Calculated properties

## Al2MgO4 spinel (Fd-3m), Sr incorporated on the Mg sublattice (Sr_{Mg})
r2SCAN with HSE06 band edges + a polaron self-interaction correction results
remark: the host's gap may be too narrow
(+/0) level relative to the valence band maximum: 1.27 eV
(+/0) level's depth below the conduction band minimum: 5.91 eV

## monoclinic HfO2, vacancy–Al defect pair (V_{O}–Al_{Hf}), on the O site with 4 Hf neighbours at a mean 2.20 Å, net spin 1 μB at charge 0 and 0 μB at charge -1, in a metastable form at charge 0
HISS results
remark: such values missed their lab check
PL FWHM (0 K, electron capture, initial charge 0): 0.50 eV

## Cl on O's site in amorphous Ga-Zn oxide (Ga:Zn = 5:1)
HSE06 (relaxed in HSE06) results
remark: a learned potential made the glass; not checked against measurements; a lower hop is often missed; one hop doesn't show how mobile it is
standard deviation across sites of the lowest single-hop activation energy of Cl, charge +1: 1.00 eV

## GaN, Mg–Li defect pair (Mg_{Ga}–Li_{Ga}), charge -1, spin 1, about Cs symmetry
PBEsol on HSE06 geometries results
combined contribution of all gallium atoms to the net spin magnetisation: 0.01 electrons
combined contribution of all lithium atoms to the net spin magnetisation: 0.05 electrons
combined contribution of all magnesium atoms to the net spin magnetisation: 0.01 electrons
combined contribution of all nitrogen atoms to the net spin magnetisation: 1.94 electrons

## isolated ZnO(0001) slab of 7 cation planes built from the P6_3mc wurtzite phase, 2×2 cell, with 2 × (OH⁻ added on the positive face and H⁺ added on the negative face), doped with 1 Ca for Zn per 36 Å² cell, dopants in the outermost cation layer at the polarization's positive face
one-shot HSE06 on r2SCAN+rVV10 orbitals and geometries results
remark: the same calculation in r2SCAN+rVV10 missed its lab check
E(Ca at site) − E(Ca at mid-film), negative if favorable: -1.236 eV per Ca

## CH3C(CH2)NCH surface species on NiSi(010) with Ni and Si in the outermost layer (axis lengths b < a < c)
RPBE//rev-vdW-DF2 results
remark: the same calculation in rev-vdW-DF2 missed its lab check
reaction energy to form it from the gases CH4, NH3 and H2: 4.88 eV

## α-quartz GeO2 (P3121), Au on Ge's site
HSE06 results
remark: a further charge may be stable
highest stable defect charge state: 3 e
lowest stable defect charge state: -3 e

## In3AlAs4 (P-43m), Pt on Al's site, an ordered alloy
DD-RSH-CAM results
lowest stable defect charge state: -1 e

## H2O2* → OOH* + H* on Mo(110) already carrying 8.9 × 10¹⁴ Cl adatoms/cm², 1.12 nm² cell
optB88-vdW//rev-vdW-DF2 results
remark: the same calculation in rev-vdW-DF2 missed its lab check on clean surfaces' barriers; only an estimate, as no saddle converged; a reactant or product has no intact minimum
ETS − E(gas-phase reactant): 0.82 eV

## *Ni(PF3)2 → *Ni(PF3) + *PF3 on the Al-terminated (100) facet of NiAl
r2SCAN+rVV10//rev-vdW-DF2 results
remark: the same calculation in rev-vdW-DF2 missed its lab check; the barrier may be far too high, as the top wasn't joined to the reactant; no saddle, as the path falls straight to the products
Ea along the proposed path (from the adsorbed reactant): 0.81 eV

## β-N4Si3, O–O defect pair (O_{i}–O_{i}), net spin 0 μB at charge 0 and 1 μB at charge -1, in a metastable form at charge -1
DD-r2SCAN results
remark: a lower electronic state was found; such barriers missed their lab check, and real ones can be far lower
classical h⁺ capture barrier (CCD curve crossing, q_initial = -1): 0.46 eV
Marcus activation energy for hole capture by the defect in charge state -1: 0.23 eV

## OZn, Sr incorporated on the Zn sublattice (Sr_{Zn}), neutral, 1e20 defects/cm³, averaged over directions
HSE06 (partly with r2SCAN force constants) + T-matrix and Boltzmann transport results
remark: the same calculation in r2SCAN missed its lab check
lattice thermal conductivity at room temperature with a boundary scattering length of 20 nm: 9.32 W m-1 K-1
lattice thermal conductivity at room temperature with a boundary scattering length of 100 nm: 16.2 W m-1 K-1
lattice thermal conductivity at room temperature with a boundary scattering length of 1000 nm: 24.1 W m-1 K-1

## α-cristobalite SiO2(101) with 4.9 single silanols per nm², band of the O-H stretch of hydrogen-bonded OH bonded to Si (the higher in wavenumber of 2 such; one mode per cell) at the reacting site after the step O-H* + SiMe3(NEt2) → O-SiMe2(NEt2)* + CH4, 1.6 nm² cell
PBEsol results
remark: not checked against measurements; the product may have lower forms
per-cell infrared absorption intensity for light polarized normal to the surface: 1.3 km/mol

## amorphous InGaZnO4 (cooled at 3 K/ps), Ga atom (bonded to 4 O; 3.81 Å from the defect) at an O vacancy (charge +2; the missing O was bonded to 1 In and 1 Ga; nearest metals In at 2.3 Å, Zn at 2.9 Å, Ga at 3.1 Å, In at 3.2 Å and In at 3.3 Å)
LAK on r2SCAN geometries results
remark: such values missed their lab check; a learned potential made the glass; includes a lasting rearrangement of the glass; the sign means little, as η is near 1
nuclear quadrupole coupling constant C_Q of ⁷¹Ga: 13.6 MHz

## cubic diamond (C), substitutional Pd atom (Pd_{C}), net spin 1 μB at charge +1 and 2 μB at charge 0
DD-r2SCAN results
remark: the spin is unsure; such values missed their lab check
vertical emission energy for recombination of a conduction band electron with the defect in charge state +1: 2.99 eV
Franck-Condon photoionization energy for electron release from charge 0: 3.49 eV
vertical emission energy for radiative capture of a hole by the defect in charge state 0: 2.09 eV
optical ionization energy (vertical) for hole detrapping from charge +1: 2.60 eV

## the aqueous cleavage of the Si-O bond of Si(OH)2F-OSi(OH)3 (a cluster model of SiO2) by HF, 1 further explicit water, etchant at 1 mol/L, associative path
r2SCAN-D4/SMD//B3LYP-D4 results
remark: this method missed its lab check
fourth transition-state free energy with respect to infinitely separated reactants (silicon–oxygen bond cleavage, 25 °C): 31.2 kJ mol⁻¹
relative Gibbs energy of the post-reaction complex (25 °C, separated reactants as zero): 5.4 kJ mol⁻¹

## Rh(acac)(CO)2* → Rh(CO)2* + acac* on Rh(211) with 11.2 H per nm² preadsorbed, 1.78 nm² cell, acac: acetylacetonate
harmonic transition-state theory on optB88-vdW//rev-vdW-DF2 results
remark: the same calculation in rev-vdW-DF2 missed its lab check on clean surfaces' barriers; may be too fast, as any rise to the separated fragments isn't counted
log10 of the forward rate coefficient in s⁻¹ at 200 °C: 8.5
log10 of the forward rate coefficient in s⁻¹ at 300 °C: 9.2
log10 of the forward rate coefficient in s⁻¹ at 400 °C: 9.7
log10(reaction probability per collision from the gas) at 300 °C, site blocking by the layer ignored: 0.0

## H at the Σ3 symmetric tilt GB (coherent twin, plane (112), axis [1-10]) in bcc W, interstitial, 1.36 solute atoms per nm²
LAK + Landauer transport results
remark: the same calculation in r2SCAN missed its lab check on pure metals' clean boundaries; may not be converged
RA_doped − RA_clean: -0.020 fΩ m²
area-normalized resistance: 1.09 fΩ m²
mean electron reflectance: 44.3 %
area-normalised Landauer conductance, G/A: 0.4075 ×10¹⁵ S/m²

## Zn/W co-doped tetragonal Hf0.5Zr0.5O2 (P42/nmc) with 6.25% Zn and 6.25% W on the cation sites, stress-free, one quasi-random Hf14Zr14Zn2W2O64 cell
r²SCAN results
remark: the same calculation in r2SCAN+rVV10 missed its lab check; the tetragonal cell is distorted, and is tetragonal only on average; the cell is held, and may deform if free; linear only in small fields; functionals disagree widely
direction-averaged clamped-strain static permittivity: 34.2
ε_min^S (static, smallest principal value): 19.0
intermediate principal static dielectric constant at constant strain: 36.0
maximum principal static dielectric constant, strain-clamped: 47.4

## amorphous In-Zn oxide (In:Zn = 5:1), In atom (bonded to 5 O; 3.45 Å from the defect) at an O vacancy (charge +2; the missing O was bonded to 3 In and 1 Zn; nearest metals Zn at 1.3 Å, In at 2.3 Å, In at 2.4 Å, In at 2.9 Å and Zn at 3.2 Å)
r²SCAN results
remark: not checked against measurements; a learned potential made the glass; includes a lasting rearrangement of the glass; without the cell's charged background, about 0.2 eV higher per unit of positive charge; with the core hole its sign may differ
In 1s XPS binding energy shift (initial-state approximation) referenced to the mean of all In sites in the defect-free film: 0.45 eV
ΔEB(In 1s, initial state) with respect to the same site in the defect-free cell: -0.07 eV

## amorphous Ga-Zn-O with Ga:Zn = 1:2, O atom (bonded to 1 Ga and 3 Zn; 3.11 Å from the defect) at an O vacancy (charge 0; the missing O was bonded to 4 Zn; nearest metals Zn at 1.5 Å, Zn at 1.6 Å, Zn at 1.9 Å, Zn at 2.2 Å and Zn at 3.1 Å)
HSE06 on r2SCAN geometries results
remark: such values missed their lab check; a learned potential made the glass
C_Q(¹⁷O): 1.58 MHz

## TiC (Fm-3m), Ta on Ti's site, rich limits set by the pure elements or spontaneous vacancies, ignoring other compounds
RPBE on r2SCAN geometries results
remark: not checked against measurements
Ta impurity formation energy in the Ti-rich limit, referenced to bulk Ta: -1.41 eV
Ta impurity formation energy in the C-rich limit, referenced to bulk Ta: -1.91 eV

## rhombohedral Bi2Te3, P interstitial (P_{i}), with the pure elements as reservoirs
rev-vdW-DF2 with HSE06 band edges results
remark: a lower state may be missing; not checked against measurements
energy of defect formation with the Fermi level at the gap centre: 1.71 eV
favoured charge state with the Fermi energy at the middle of the band gap: 3 e

## corundum (Al2O3), F interstitial (F_{i}), charge +1, no free-carrier scattering, 1e20 defects/cm³
r2SCAN + T-matrix and Boltzmann transport results
remark: this method missed its lab check on dopants that give free carriers; the defect's scattering is probably a little low
average phonon-defect relaxation rate 1/τ at 2 THz, force-constant change only: 2.3 ns⁻¹
average phonon-defect relaxation rate 1/τ at 3 THz, force-constant change only: 18 ns⁻¹
average phonon-defect relaxation rate 1/τ at 4 THz, force-constant change only: 150 ns⁻¹
average phonon-defect relaxation rate 1/τ at 6 THz, force-constant change only: 130 ns⁻¹
average phonon-defect relaxation rate 1/τ at 8 THz, force-constant change only: 120 ns⁻¹
average phonon-defect relaxation rate 1/τ at 12 THz, force-constant change only: 140 ns⁻¹